Calculated properties

When the band of the C-C stretch of CH bonded to two C and Hf (the higher in wavenumber of 2 such; 2 modes per cell) at the reacting site before the step O-Hf(C5H5)(OH)2* + H2O → O-Hf(OH)3* + CpH (earlier: HfCp(NMe2)3 binds at O-H and loses NMe2 as HNMe2, then H2O replaces the grafted group's NMe2 with OH, releasing HNMe2 (twice)) on (101) surface of α-cristobalite SiO2 with 4.9 Q³ silanols/nm² (simulation cell of 1.6 nm²) is calculated with DFT-PBEsol, the bond length averaged over the stretching bonds is 1.420 Å.
When F on O's site next to N on O's site in HfO2 (space group Pca21) (charge -1, spin 1/2, on the O site with 3 Hf at a mean 2.10 Å and the O site with 4 Hf at a mean 2.18 Å, about C1 symmetry, nucleus: Hf with 7 O at 2.04 to 2.24 Å, 3.37 Å from the atom with the most spin) is calculated with PBEsol on HSE06 geometries (remark: hardly checked against measurements for such a metal; this charge is never the stable one; the electron may be partly the host's own; the orbital term is left out, and may be large; the isotropic part lacks core polarization), the Hf-177 isotropic HFCC is 31.7 MHz and the ¹⁷⁷Hf anisotropic hyperfine parameter b (A∥ = a + 2b) is -1.13 MHz.
When an O atom (bonded to 1 In, 1 Ga and 2 Zn at 1.91 to 2.24 Å) in non-crystalline In–Ga–Zn oxide with [In]:[Ga]:[Zn] = 1:3:6 (defect-free, melt-quenched sample 5) is calculated with DFT (r2SCAN) (remark: such values missed their lab check; a learned potential made the glass), the ¹⁷O quadrupolar coupling constant C_Q is -3.99 MHz and the EFG asymmetry parameter η is 0.64.
When the recoil ejection of As from the surface of bare In0.5Ga0.5As(110) (kick along the outward normal to the As atom, which has 2 As-Ga and 1 As-In bonds to the surface and lies 0.18 Å below the highest atom, 1.46 nm² cell at 0 K) is calculated with r2SCAN molecular dynamics (remark: not checked against measurements; a weaker kick sends it skimming sideways, and might free it in the end; from the kinematics of one elastic head-on hit from behind, so not a sputtering threshold), the binary-collision lower limit on the He ion energy needed for the threshold recoil is 38.4 eV, the binary-collision lower limit on the Ne ion energy needed for the threshold recoil is 11.1 eV, the binary-collision lower limit on the Ar ion energy needed for the threshold recoil is 8.15 eV, the binary-collision lower limit on the Kr ion energy needed for the threshold recoil is 7.42 eV, the binary-collision lower limit on the Xe ion energy needed for the threshold recoil is 7.99 eV and the lowest primary electron energy able to impart the threshold recoil is 210 keV.
We ran DFT-PBEsol on CaTiO3 (perovskite, 8 f.u.) with Gd-for-Ca substitution (×2) and Ca vacancy (×1) (unstressed, most stable arrangement identified, Pm space group, pseudo-cubic notation with a ≤ b ≤ c) (remark: not checked against measurements; the perovskite cell's tilts and polarity may come from its cation order; the cell is polar, so this may be a frozen ferroelectric's response; includes local shifts around the defects) and found that its ionic polarization calculated from formal charges is 19.9 μC cm⁻².
We ran HSE06 on r2SCAN geometries on an O atom (bonded to 3 In and 1 Zn; 3.77 Å from the defect) at an O vacancy (charge +2; the missing O was bonded to 2 In and 2 Zn; nearest metals In at 2.4 Å, In at 2.5 Å, Zn at 2.5 Å, Zn at 2.9 Å and Zn at 2.9 Å) in amorphous indium-zinc oxide (1:3 In:Zn) (remark: such values missed their lab check; a learned potential made the glass) and found that its ¹⁷O quadrupolar coupling constant C_Q is 3.52 MHz.
We ran hybrid DFT (HSE06) on a Si–Mg defect pair (Si_N–Mg_Si) in β-Si3N4 (N site in a shell of 3 Si, mean radius 1.74 Å, charge states +3 and +2 with net moments of 0 μB and 1 μB respectively) (remark: it has rearranged away from the named sites; one vibration describes it poorly; such values missed their lab check) and found that its Huang–Rhys factor for lattice relaxation after the charge-state change +2 → +3, evaluated in charge state +3 is 38, its ħω_eff, charge state q = +3, along the +3/+2 configuration coordinate is 22 meV, its Huang–Rhys factor for lattice relaxation after the charge-state change +3 → +2, evaluated in charge state +2 is 37, its ħω_eff, charge state q = +2, along the +3/+2 configuration coordinate is 24 meV, its 0 K emission peak width (FWHM) for capture of a CBM electron by the +3 charge state is 0.44 eV and its free-to-bound emission linewidth at 0 K (hole capture in charge state +2) is 0.45 eV.
When an ordered alloy with B on 1 of 8 Al sites in AlN (space group P63mc) (wurtzite structure, neutral Al7BN8 cell of symmetry P3m1, in tension along [0001], other stresses relaxed) is calculated with DFT (r2SCAN) (remark: the structure may change to another form before the highest stress), the ε_trans (⊥ load, ⊥ [2-1-10]) at ε_axial = +11.6% is -1.5 %, the ε_trans (⊥ load, ⊥ [2-1-10]) at ε_axial = +12.8% is -1.5 %, the ε_trans (⊥ load, ⊥ [2-1-10]) at ε_axial = +13.4% is -1.5 %, the ε_trans (⊥ load, ⊥ [2-1-10]) at ε_axial = +13.8% is -1.5 % and the ε_trans (⊥ load, ⊥ [2-1-10]) at ε_axial = +14.1% is -1.7 %.
We ran harmonic transition-state theory on r2SCAN+rVV10//rev-vdW-DF2 on the reaction Al(CH3)2Cl* + RuCl2(CO)3* → Al(CH3)2Cl2* + RuCl(CO)3* on Al/Ru-terminated RuAl(110) (remark: the same calculation in rev-vdW-DF2 missed its lab check on barriers; a lower minimum lies just before the saddle; only an estimate, as no saddle converged; the slab's lower magnetic state isn't used; further bonds break past the saddle) and found that its log10 of the site-normalized forward rate constant in s⁻¹ at unit coverages, 200 °C is 13.0, its log10 of the site-normalized forward rate constant in s⁻¹ at unit coverages, 300 °C is 13.1 and its log10 of the site-normalized forward rate constant in s⁻¹ at unit coverages, 400 °C is 13.1.
When the removal of one surface atom as SiBr2(g) on adatom–rest-atom Si(111)(2×2) dosed from the pristine state to 5.9 adsorbed HBr per nm² (cell area 1.53 nm²) is calculated with HSE06//r2SCAN+rVV10 (remark: not checked against measurements; a rebuilt layer, which a real surface needn't reach; an upper bound), the energy cost of removal at the easiest site found, with any ligands abstracted from the surface is 1.34 eV.
We ran r2SCAN ΔSCF on a Ga atom (with a share of the trapped electrons; neighbours O at 1.92, 1.93 and 1.94 Å; nearest metal Zn at 2.45 Å; 1.74 Å from the defect) at an O vacancy (charge 0; the missing O was bonded to 1 In, 1 Ga and 1 Zn; nearest metals Ga at 1.7 Å, Zn at 1.8 Å, Zn at 2.6 Å, In at 2.9 Å and Ga at 3.7 Å) in non-crystalline In–Ga–Zn oxide with [In]:[Ga]:[Zn] = 2:1:2 (remark: not checked against measurements; a learned potential made the glass) and found that its XPS chemical shift ΔE_b of the Ga 2p level relative to its mean in the defect-free film is -0.57 eV.
When H interstitial in 2:1:3 (In:Ga:Zn) amorphous In-Ga-Zn oxide (162-atom supercell, sample 1) is calculated with HSE06 (relaxed in HSE06) + transition-state theory with r2SCAN prefactors (remark: a learned potential made the glass; the activation energy is too high, to judge by measurements), the log₁₀(D₀ / cm² s⁻¹) for charge state +1, 100–400 °C is -1.4.
We ran G0W0@ωB97X-D3(BJ)//ωB97X-D3(BJ) on gaseous RhCl(PF3)2 (name: chlorobis(trifluorophosphine)rhodium) (remark: not checked against measurements) and found that its negative of the energy of occupied level 13 relative to vacuum, counted from the highest, degenerate levels grouped is 18.1 eV, its negative of the energy of occupied level 14 relative to vacuum, counted from the highest, degenerate levels grouped is 19.2 eV, its negative of the energy of occupied level 15 relative to vacuum, counted from the highest, degenerate levels grouped is 19.7 eV, its negative of the energy of occupied level 16 relative to vacuum, counted from the highest, degenerate levels grouped is 20.2 eV, its negative of the energy of occupied level 17 relative to vacuum, counted from the highest, degenerate levels grouped is 23.3 eV and its negative of the energy of occupied level 18 relative to vacuum, counted from the highest, degenerate levels grouped is 23.7 eV.
When a Na–N defect pair (Na_Zn–N_O) in B4 ZnO (charge state +4, C1 symmetry) is calculated with PBEsol at r2SCAN's lattice (remark: further local modes may be missing), the average N–O bond length over 2 bonds to the defect N is 1.260 Å.
When the reaction Si-H + NH3 → Si-NH2 + H2 of one molecule with one Si-H bond in amorphous hydrogenated silicon with 10 at.% hydrogen content (simulated as H12Si108) (scissile Si–H bond of 1.5 Å, picked for low TS energy, attacked Si bound to H at 1.50 Å and Si at 2.32, 2.36, 2.37 Å, leaving H bound to 1 Si) is calculated with PBE0-D3(BJ) on r2SCAN+rVV10 geometries (remark: a learned potential made the glass), the calculated band gap at Γ of the host cell before the molecule is added is 2.23 eV, the calculated supercell band gap at Γ with the unreacted molecule nearby is 2.23 eV and the calculated cell bandgap at the Γ point after the reaction is 2.24 eV.
We ran LAK on r2SCAN geometries on an O atom (bonded to 1 In and 3 Zn; 3.77 Å from the defect) at an O vacancy (charge 0; the missing O was bonded to 2 In and 2 Zn; nearest metals In at 1.8 Å, Zn at 1.8 Å, Zn at 2.5 Å, In at 2.7 Å and Zn at 3.1 Å) in amorphous indium-zinc oxide (1:2 In:Zn) (remark: such values missed their lab check; a learned potential made the glass) and found that its ¹⁷O quadrupolar coupling constant C_Q is -1.02 MHz.
We ran r2SCAN+rVV10 on (Y, Mo):HfO2, antipolar orthorhombic Pbca, Y/(all cations) = 6.25%, Mo/(all cations) = 3.12% (relaxed lattice parameters and positions (zero stress), one Hf29Y2MoO64 SQS, no configurational averaging) and found that its average Bader charge of Y is 2.25 e, its average Bader charge of Hf is 2.73 e, its average Bader charge of Mo is 2.85 e and its average Bader charge of O is -1.35 e.
We ran DFT (r2SCAN) on an O atom (bonded to 3 Ga; 3.14 Å from the defect) at an O vacancy (charge +2; the missing O was bonded to 3 Ga; nearest metals Ga at 2.2 Å, Ga at 2.6 Å, Ga at 2.6 Å, Ga at 3.1 Å and Ga at 3.2 Å) in amorphous In-Ga oxide (In:Ga = 1:2) (remark: not checked against measurements; a learned potential made the glass; includes a lasting rearrangement of the glass; without the cell's charged background, about 0.2 eV higher per unit of positive charge; with the core hole its sign may differ) and found that its initial-state ΔBE(O 1s) vs. the O mean in the defect-free film is 0.78 eV and its initial-state contribution to the O 1s binding energy shift, referenced to the same atom with no defect present is 0.57 eV.
When an O atom (bonded to 3 In and 1 Zn; 2.24 Å from the defect) at interstitial H (charge -1; as H on metal; nearest metals In at 1.8 Å, In at 2.0 Å, Zn at 2.5 Å, Zn at 2.7 Å and In at 2.9 Å) in non-crystalline In–Ga–Zn oxide with [In]:[Ga]:[Zn] = 5:1:3 is calculated with LAK on r2SCAN geometries (remark: such values missed their lab check; a learned potential made the glass; usually not the lowest form at this charge), the ¹⁷O quadrupolar coupling constant C_Q is 1.38 MHz.
We ran rev-vdW-DF2 on an ordered monolayer of the alcohol C8H18O (R-OH → RO* + ½ H2, R = octyl) on clean Ag(111) (areal density 4.63 nm⁻², 1-molecule supercell) (remark: not checked against measurements) and found that its SAM formation energy per molecule vs the unfunctionalized surface and gas-phase precursor (negative if exothermic) is -0.37 eV, its areal reaction energy ΔE/A (uncoated surface and gas as reference, ΔE < 0 favorable) is -1.7 eV/nm² and its work function of the bare surface is 4.77 eV.
We ran harmonic transition-state theory on RPBE//rev-vdW-DF2 on Ta(CH3)3(NH3)Cl2* → Ta(CH3)3(NH2)Cl2* + H* on the N-terminated ε-TaN(10-11) surface (remark: a bond is so stretched that an adsorbate may be little more than its pieces; a pose with a barely broken bond is lower; the barrier may be far too high, as the path may not begin at the reactant's lowest pose; only an estimate, as no saddle converged; further bonds break past the saddle) and found that its lg(k_rev/s⁻¹) at 300 °C, site-normalised, unit coverages is -3.2.
We ran r2SCAN ΔSCF on HSE06 geometries on a Ge atom (bonded to 2 Si at 2.38 to 2.39 Å and 2 Ge at 2.42 to 2.44 Å; 3.8 Å from the defect's centre; 2.1 Å into the Si0.5Ge0.5 from the interface) at a Ge vacancy (charge 0; 4.9 Å into the Si0.5Ge0.5 from the interface) in a stack of coherent Si0.5Ge0.5/Si(001) heterostructure with Si0.5Ge0.5 strained to the substrate (remark: atoms' shifts narrowly missed their lab check; one small model of the interface) and found that its Ge 2p CLS vs. the mean BE in the defect-free Si0.5Ge0.5 interior is -0.10 eV.
When a near-interface V_In at the cation-terminated In0.5Ga0.5As(001)/Al2O3 interface (9.3 Å into the In0.5Ga0.5As from interface 2, the lower cation-terminated (001) face of In0.5Ga0.5As against Al2O3, at a site bonded to 4 As) is calculated with hybrid DFT (HSE06) (remark: one site in one model), the total spin magnetisation in charge state -1 is 2 Bohr magnetons, the shortest As-As distance across the vacancy in charge state -1 is 3.53 Å and the Hirshfeld spin population of the most spin-polarized atom, As, charge state -1 is 0.52 Bohr magnetons.
We ran DFT (r2SCAN) on a Se-for-O substitution in alpha-Ga2O3 (space group R-3c) and found that its distance between Se and its nearest neighbor O in the +6 charge state is 1.71 Å, its displacement of Se from the lattice site in charge state +6 is 1.25 Å, its distance between Se and its nearest neighbor O in the +5 charge state is 1.71 Å, its displacement of Se from the lattice site in charge state +5 is 1.34 Å, its distance between Se and its nearest neighbor O in the +4 charge state is 1.77 Å and its displacement of Se from the lattice site in charge state +4 is 1.32 Å.